r²SCAN run on cubic AlOs [Pm-3m], manganese-on-aluminum substitution (MnAl) finished: Bader charge of Mn = 0.83 e, magnetic moment of Mn = 2.69 μB, relaxation volume = -0.7 Å³, shortest Mn-Os distance = 2.58 Å, shortest Mn-Al distance = 3.00 Å
r2SCAN+rVV10 with HSE06 band edges run on 2H-MoSe2 [P63/mmc], Ir on Mo's site (remark: a lower state may be missing; such peaks were too low in GaN) finished: emission peak if radiative (electron capture at charge +1) = 0.69 eV
DFT-LDA run on Pca2₁ ZrO2 with 12.5% Sc on cation sites, compensated by vacancies on 3.12% of O sites, (111) layer, 0% biaxial strain, one quasi-random Zr28Sc4O62 structure, lowest polarization-inversion path found with no constraint on the path, 32 formula units (remark: not checked against measurements; the polar phase is strongly distorted) finished: switching barrier = 4.9 meV per formula unit
LAK on r2SCAN geometries run on non-crystalline Ga-Zn oxide of metal composition Ga:Zn = 2:1, Ga atom (bonded to 4 O; 2.96 Å from the defect) at interstitial H (charge -1; as a hydroxyl; nearest metals Ga at 2.5 Å, Zn at 2.6 Å, Ga at 2.7 Å, Zn at 2.7 Å and Zn at 2.9 Å) (remark: such values missed their lab check; a learned potential made the glass; metals trap two of the electrons; includes a lasting rearrangement of the glass) finished: quadrupole coupling C_Q of ⁷¹Ga = 21.0 MHz
r²SCAN run on wurtzite GaN with 8.33% Zn and 8.33% Ti on the cation sublattice, (0001) layer, +2% biaxial strain, one quasi-random Ga40Zn4Ti4N48 structure, lowest polarization-inversion path found with no constraint on the path, 48 formula units (remark: not checked against measurements) finished: switching barrier = 90.3 meV per formula unit
HISS run on interstitial-type O defect near the interface of a monoclinic HfO2(001) layer on non-crystalline SiO2, 2.2 Å into the monoclinic HfO2 from interface 1, bonded to 2 Hf + 1 O at charge +2, bonded to 2 Hf + 1 Si at charge -2 (remark: one site in one model; a metastable level in HSE06; the defect moves or rebonds away from this site; not converged with the cell's size; its depth differs with its charge; the same calculation in HSE06 missed its lab check) finished: transition level above valence band of monoclinic HfO2 (0/-1) = 3.07 eV, transition level above valence band of monoclinic HfO2 (-1/-2) = 2.09 eV
ωB97M-V//ωB97X-D3(BJ) run on gas-phase reaction MoCp2 + SiF(OH)(OSiH3)2 → MoH(OSiF(OSiH3)2)Cp2, second reactant: a molecular model of a silanol beside a fluoride; surface modeled: silica finished: Eckart tunneling factor at the highest transition state (100 °C, singlet path) = 2.7, Eckart tunneling factor at the highest transition state (200 °C, singlet path) = 1.8, Eckart tunneling factor at the highest transition state (300 °C, singlet path) = 1.5, Eckart tunneling factor at the highest transition state (400 °C, singlet path) = 1.3
HISS run on interstitial H in a non-crystalline In-Si-Zn mixed oxide (In:Si:Zn = 3:1:2 by moles of metal), averaged over samples, Fermi level at EC, chemical potential from ½H2 (remark: a learned potential made the glass; the activation energy is too high, to judge by measurements on In-Ga-Zn oxides) finished: lowest formation energy plus long-range migration barrier (charge +1) = 0.59 eV
rev-vdW-DF2 run on Cl_Se in freestanding 1L WSe2 (2H phase, biaxial strain ε = −2%) (remark: not checked against measurements) finished: formation energy when neutral (from Cl2 gas and solid Se) = 0.97 eV
HSE run on Si, nitrogen on a lattice site neighboring zinc on a lattice site (NSi–ZnSi), total magnetization (μB): 1 for q = 0, 0 for q = -1 finished: mass-weighted displacement ΔQ between the charge states (0/-1) = 3.06 amu^½ Å, largest displacement of an atom between the charge states (0/-1) = 0.34 Å
r²SCAN run on hexagonal NTa [P-62m], ε phase, shear on (01-10) toward [0001] with the other five stress components relaxed finished: strain normal to the plane (at 1.4% shear strain) = 0.0 %, strain normal to the plane (at 3.5% shear strain) = 0.1 %, strain normal to the plane (at 7% shear strain) = 0.4 %, strain normal to the plane (at 10.5% shear strain) = 0.8 %, strain normal to the plane (at 14% shear strain) = 1.4 %, strain normal to the plane (at 17.5% shear strain) = 2.2 %
rev-vdW-DF2//r2SCAN+rVV10 run on (110) MgF2, reaction Mg* + 2 F* + C2H6(g) → Mg vacancy + MgF(C2H5)(g) + HF(g) at a top Mg atom (originally bonded to 5 F), lateral cell area of 1.58 nm² (remark: r2SCAN+rVV10 missed its lab check on which materials etch) finished: overall reaction energy per atom removed = 7.53 eV
PBEsol + non-self-consistent spin-orbit coupling on rescaled r2SCAN geometries run on PdSi [Pnma], free-standing 0.87 nm diameter [010] nanowire, 14 atoms per repeat, as Pd7Si7, 300 K, current along the wire (remark: not checked against measurements) finished: ballistic conductance (Fermi level shifted by -0.2 eV) = 4.05 G₀, ballistic conductance (Fermi level shifted by -0.1 eV) = 2.61 G₀, ballistic conductance (Fermi level shifted by +0.1 eV) = 5.14 G₀, ballistic conductance (Fermi level shifted by +0.2 eV) = 4.08 G₀
r2SCAN ΔSCF on r2SCAN+rVV10 geometries run on bare AlN(10-10), Al atom (bonded to 2 C, and to N of the surface) of intact adsorbed AlEt3, coverage 1.08 per nm² (remark: its lab check passed, but had no case like this; partly dissociated, with a bond stretched by over 18%; at best metastable, as a reacted form is lower) finished: core-level Al 2p3/2 binding-energy shift (relative to the substrate's own line) = 0.63 eV, initial-state part of the Al 2p3/2 shift (relative to the substrate's own line) = 0.43 eV, final-state (screening) part of the Al 2p3/2 shift (relative to the substrate's own line) = 0.20 eV
optB88-vdW//rev-vdW-DF2 run on CNH2(a) → CNH(a) + H(a) on RuAl(110)-Al/Ru (remark: the same calculation in rev-vdW-DF2 missed its lab check) finished: activation barrier from the adsorbed reactant = 1.37 eV
RPBE//r2SCAN+rVV10 run on initially bare Si0.5Ge0.5(100)-p(2×2) with buckled dimers after adsorption of 9.8 O per nm², lateral cell area of 1.23 nm² (remark: a rebuilt layer, which a real surface needn't reach; one random arrangement of the alloy; r2SCAN+rVV10 missed its lab check on level shifts) finished: shift of the vacuum level from the unmodified surface (against the potential deep in the slab) = -0.57 eV
RPBE run on Ni, silicon-vacancy complex (SiNi–VNi), in the lowest-energy configuration along its migration path finished: local moment on the solute = -0.1 μB, change in the total moment from the defect = -3.1 μB
optB88-vdW//rev-vdW-DF2 run on Ru(CO)2 adsorbed on Ru(0001) already carrying 3.9 N adatoms per square nanometre, simulation cell of 1.02 nm² in the surface plane (remark: the same calculation in rev-vdW-DF2 missed its lab check on clean surfaces; a ligand is bound by another atom than usual; the search may have missed a lower arrangement of the layer) finished: change in adsorption energy from the clean surface (positive if weaker) = 0.34 eV
GGA-PBEsol run on layered-hexagonal Al0.75Sc0.25N (constrained flat) with O at a 6.25% anion-site fraction and cation vacancies at a 2.08% cation-site fraction for charge balance, epitaxial constraint: wurtzite-phase (0001), biaxial strain +3%, single quasirandom configuration, Al35Sc12N45O3 (remark: not checked against measurements) finished: lattice constant a = 3.325 Å, lattice constant c = 4.319 Å
rev-vdW-DF2 run on decomposition of AlH(CH3)* to AlH* + CH3* on D0₂₃-structured (I4/mmm) ZrAl3(110) with Al termination finished: Al-C distance in the transition state (breaking bond) = 2.62 Å, magnitude of the transition state's imaginary frequency (rigid slab) = 54 cm-1, net Bader charge on the adsorbate in the transition state = -0.75 e, zero-point correction to the forward barrier = -0.03 eV
DD-PBE0 on HSE06 geometries run on argutite (GeO2), nitrogen-on-oxygen substitution neighboring a silicon-on-germanium substitution (NO–SiGe), charge 0, spin 1/2, about C2v symmetry, nucleus: Ge with 5 O at 1.88 to 1.92 Å and 1 N at 1.93 Å, 1.93 Å from the atom with the most spin, mean of 2 alike finished: quadrupole coupling eQVzz/h of ⁷³Ge = 30.5 MHz, net spin on the atom (in its Voronoi cell) = -0.006 electrons
ωB97M-V//r2SCAN+rVV10 run on m-HfO2(-111) fluorinated to 18.3 F per nm², reaction Hf* + 4 F* + 4 Zn(C2H5)2(g) → Hf vacancy + Hf(C2H5)4(g) + 4 ZnF(C2H5)(g) at a top Hf atom (originally bonded to 6 F; already out on the surface, 6.3 Å from its lattice site), rebuilt surface, 1.31 nm² simulation cell (remark: r2SCAN+rVV10 missed its lab check on which materials etch; the surface has many rebuilt forms, and lower ones may exist; the surface is metastable, as it has a lower form) finished: overall reaction energy per atom removed = 7.49 eV
r2SCAN + Kubo-Greenwood on PBEsol geometries run on tetragonal Al3Ti [I4/mmm], anti-site disordering, D022 ordering, S = 0.75 on a scale where 1 is full order and 0 complete disorder, spin-polarized from parallel moments, frozen ions, averaged over all directions (remark: not checked against measurements; this functional tends to overestimate metals' moments; relaxed without spin) finished: residual resistivity of one spin channel alone (spin parallel to the starting moments) = 320 μΩ cm, residual resistivity of one spin channel alone (spin antiparallel to the starting moments) = 320 μΩ cm
RPBE on r2SCAN geometries run on tetragonal IrO2 [P42/mnm], titanium-on-iridium substitution (TiIr) (remark: not checked against measurements) finished: solution energy (against bulk Ti and bulk Ir) = -6.35 eV
r2SCAN+rVV10 run on Pca2_1 Hf0.5Zr0.5O2(001) ferroelectric capacitor with Si-terminated CoSi2(001) electrodes under short-circuit boundary conditions, 8 cation planes thick, ordered alloy, fluorite-type CoSi2 strained to fit the film, abrupt single-domain model, polarization counted from cubic fluorite, with 1/2 O removed and 1/2 N added for each outermost cation at its top interface, polarized toward the top interface, at the interface that the polarization points away from (remark: not checked against measurements; the electrode is strained by up to 5.1%) finished: areal density of contacts from the film's O to the electrode's Si = 7.6 per nm², shortest length of contacts from the film's O to the electrode's Si = 1.67 Å, mean length of contacts from the film's O to the electrode's Si = 1.67 Å, areal density of contacts from the film's Zr to the electrode's Si = 7.6 per nm², shortest length of contacts from the film's Zr to the electrode's Si = 3.18 Å, mean length of contacts from the film's Zr to the electrode's Si = 3.28 Å
RPBE//rev-vdW-DF2 run on reaction Hf(NH2)CpCl* → Hf(HCl)Cp(NH)* on Hf/N-terminated HfN(100) (remark: this method puts whole depositions too far uphill) finished: reaction energy (each species adsorbed separately) = 3.19 eV
r2SCAN+rVV10 run on hydroxylated (101) face of α-cristobalite SiO2 with 4.9 OH nm⁻² present as single silanols, band of the bend of OH bonded to Si (the highest in wavenumber of 3 such; one mode per cell) at the reacting site after the step O-Ru(C5H5)(CO)2* + H2O → O-Ru(OH)(CO)2* + CpH (earlier: RuCpEt(CO)2 binds at O-H and loses Et as C2H6), lateral cell size 1.6 nm² (remark: such values missed their lab check in r2SCAN+rVV10; the product may have lower forms) finished: harmonic wavenumber = 1256 cm-1, harmonic wavenumber with D in place of H = 911 cm-1
r²SCAN run on hexagonal AlCV2 [P63/mmc], nickel diffusion via vacancies, on the Al sublattice, in a pair with one Al vacancy (remark: this method missed its lab check) finished: activation energy of diffusion at a fixed vacancy concentration = 1.00 eV
PBEsol with a finer k-mesh on r2SCAN+rVV10 geometries run on shorted parallel-plate capacitor made of (0001)-oriented WZ Al0.67Sc0.33N and (111)-oriented, titanium-terminated TiN electrodes, 8 cation planes thick, ordered alloy with zigzag chains of the rarer cation, rock-salt TiN strained to fit the film, single domain, with Ga in place of all the outermost cations at its top interface, polarized away from the top interface (remark: the same calculation in HSE06 missed its lab check; the electrode is strained by up to 5.6%; an interface reacted; carriers spilled into the film in r2SCAN+rVV10, so barriers and fields reflect a pinned band edge, not the interface) finished: electron barrier (interface that the polarization points away from) = -0.75 eV, electron barrier (interface that the polarization points toward) = 1.63 eV, hole barrier (interface that the polarization points away from) = 3.86 eV, hole barrier (interface that the polarization points toward) = 1.49 eV
r²SCAN run on substitutional Sb on a Si site at the C54 TiSi2(001)/bcc Ta(110) coincidence interface, substituting on the most open Si site, one solute atom per 1.18 nm², matched at 6:15 surface cells, rotated by 10.7°, Ta strained by 1.6% and 0.2%, with a the shortest axis and c the longest (remark: not checked against measurements; an idealized interface, with no sites tried inside the Ta) finished: segregation energy from a substitutional site in bulk TiSi2 (negative if bound) = -0.71 eV
r2SCAN+rVV10 run on a Si dangling bond (backed by two Si and one O) near the interface of Al-doped HfO2/SiO2 on Si(001), 0.4 Å into the Si from interface 4, the lower (001) face of Si against SiO2, total charge 0, reaction: Si• + H2 → Si-H + H (remark: one path at one site in one model; the released atom ends up bonded, not free; an end point may not be fully relaxed; the path dips below its start; the reactants have a lower arrangement; the same calculation in HSE06 missed its lab check) finished: reaction energy (final less initial state) = -0.11 eV
PBEsol + harmonic transition-state theory on rescaled r2SCAN geometries and vibrations run on tetragonal AlN2Ti [I41/amd], bromine interstitial migration, Br replacing N at rest, the N atom expelled, fastest in-plane direction of (001), under 1 bar of Br2 gas, ideal dilute solution, no compound phase (remark: not checked against measurements; the small cell strains the interstitial, raising its energy; the small cell strains the saddle, raising its energy; one saddle of the network is mostly a move of host atoms, with an assumed prefactor; a lower path may have been missed) finished: log10 of the permeability in atoms/(m s) (100 °C) = -164.9, log10 of the permeability in atoms/(m s) (400 °C) = -84.0, log10 of the permeability in atoms/(m s) (800 °C) = -46.5